Calculated properties

Formula, System, Functional, Remark, Result
isolated slab with 6 metal-atom layers built from bulk P21/c ZrO2 in the (-111) orientation, "clean surfaces, 2 La substituting for Zr and 1 O vacancy per 44 Å² cell, dopants in the subsurface (second) cation layer", LDA on r2SCAN+rVV10 geometries, not checked against measurements; includes a move of the O vacancy to the surface, "solution energy (hexagonal La2O3 consumed, monoclinic ZrO2 formed) 0.276 eV per La; ΔE_vac(doped) − ΔE_vac(undoped) with ΔE_vac taken as dopant-side face minus far face -0.04 eV"
isolated slab with 6 metal-atom layers built from bulk P21/c HfO2 in the (-111) orientation, "2×1 in-plane supercell, bare slab, 2 La replacing Hf plus 1 O vacancy in a 87 Å² cell, dopants in the topmost cation layer", LDA on r2SCAN+rVV10 geometries, not checked against measurements, "solution energy (hexagonal La2O3 consumed, monoclinic HfO2 formed) -0.850 eV per La; ΔE_vac(doped) − ΔE_vac(undoped) with ΔE_vac taken as dopant-side face minus far face -0.83 eV"